Formula & Space group & Case & Functional & Remark & Result \\
\hline
intermetallic V2Ir3Pt3 & P-6m2, no. 187 & neutral antisite Pt on the vanadium sublattice (site 2 of 2), 24-atom cell, from the pure elements & PBEsol & - & defect formation energy 2.5 eV \\
In2GaAl3P6 (indium gallium aluminum phosphide) & P3m1, no. 156 & Pb incorporated on the In sublattice (site 1 of 2), 1 in 6 & r2SCAN & - & substitution energy 1.8 eV \\
YZr4Ru5 & P4/mmm & (110) surface, 9.2 Å film & BEEF-vdW & - & electronic DOS in a window of about ±0.2 eV centered on the Fermi energy 0.917 states/eV per atom \\
Rb2SrSn2Se4 (rubidium strontium tin selenide) & C2/m, no. 12 & (010) surface plane, 6.3 Å film & PBEsol & - & E_vac − E_CBM 2.8 eV \\
(101) intermetallic CaTaIr surface & P4/nmm, no. 129 & 7.5 Å film & r2SCAN & - & electronic DOS in a window of about ±0.2 eV centered on the Fermi energy 0.834 states/eV per atom \\
Ga8Te2Se3S3 & P1 & - & r2SCAN+D3(BJ) & - & cell parameter a 3.778 Å; b-axis lattice constant 6.531 Å; cell length c 16.44 Å \\
SnPS3 & R-3, no. 148 & two-dimensional crystal, 2 layers & r2SCAN & - & E_vac − E_CBM 4.1 eV \\
intermetallic ZnIn4Ga5 & P1, no. 1 & Tl incorporated on the Ga sublattice (site 2 of 5), 1 in 15 & r2SCAN & doubtful & substitution energy 0.2 eV \\
1T-HfTe2 & - & Pt incorporated on the Hf sublattice, 1 in 9 & HSE06 & doubtful: the average over energy may be far from the value at the Fermi level itself, and can even change the other way & electronic DOS in a window of about ±0.4 eV centered on the Fermi energy 0.138 states/eV per atom \\
Pb7SnS6Se2 & P-1 & Ge substituting for Pb (next to 5 S and 1 Se), 1 in 14 & HISS+SOC & doubtful: the cells may differ in a second way, such as a distortion that only some of them made, so their differences needn't come from the stated change & calculated largest eigenvalue gap in the neighborhood of the Fermi level 1.197 eV; calculated E_LUMO − E_HOMO 1.197 eV \\
Zr2C (zirconium carbide) & P-3m1, no. 164 & neutral Zr vacancy defect, 27-atom cell & PBEsol & - & electronic DOS in a window of about ±0.4 eV centered on the Fermi energy 0.843 states/eV per atom \\
(110) Ga3PAs2 surface & Cmc21, no. 36 & 11.6 Å film & PBEsol+D3(BJ) & - & VBM depth below vacuum 5.1 eV \\
PrTlTe2 (praseodymium thallium telluride) & R-3m, no. 166 & (11-20) surface plane, 4.5 Å film & r2SCAN+SOC & doubtful: it includes the strain energy of another functional's geometry & specific surface energy 0.3 J/m^2 \\
intermetallic Sr2NiCu & - & slab model of the (10-10) surface, about 7 Å thick (on the ordered crystal's own axes), with Ag for the outermost Cu & PBEsol & doubtful & electronic DOS in a window of about ±0.2 eV centered on the Fermi energy 0.727 states/eV per atom \\
Co2CuSi2 & P4/mbm & Fe substituting for Co, 1 in 12 & HSE06 & - & electronic DOS in a window of about ±0.4 eV centered on the Fermi energy 0.226 states/eV per atom \\
(100) LaSeCl surface & Pnma, no. 62 & 18.8 Å film & PBEsol & - & E_vac − E_CBM 4.6 eV \\
LaRuGe3 & I4mm & (100) surface, 6.6 Å film & HSE03+SOC & - & electron work function 4.0 eV \\
Li4CuBr5 (lithium copper bromide) & R3m, no. 160 & Te incorporated on the Br sublattice (site 3 of 5), 1 in 15 & MACE-MPA-0+D3(BJ) (machine-learned potential) & - & substitution energy 1.5 eV \\
intermetallic NbRh & P4/mmm, no. 123 & W incorporated on the Nb sublattice, 25% W & LDA (VWN)+SOC & - & electronic DOS in a window of about ±0.4 eV centered on the Fermi energy 0.808 states/eV per atom \\
Nb2WAlC2 (niobium tungsten aluminum carbide) & P63mc, no. 186 & neutral C vacancy defect (next to 3 Nb and 3 W), 48-atom cell, from the pure elements & r2SCAN & - & defect formation energy 0.5 eV \\
intermetallic Fe8Al & I4/mmm, no. 139 & neutral H interstitial defect, 27-atom cell, Al-rich & MACE-MPA-0 (machine-learned potential) & - & defect formation energy 0.3 eV \\
PbSn3Se4 (lead tin selenide) & Cmmm, no. 65 & - & HSE06 & - & calculated E_LUMO − E_HOMO 0.068 eV \\
CdCN2 & R-3m, no. 166 & Pt incorporated on the Cd sublattice, 1 in 16 & vdW-DF & doubtful & calculated largest eigenvalue gap in the neighborhood of the Fermi level 0.956 eV \\
TiNi5Cu2 & I4/mmm & (100) surface, 5.4 Å film & LDA & doubtful: it includes the strain energy of another functional's geometry & specific surface energy 3.0 J/m^2 \\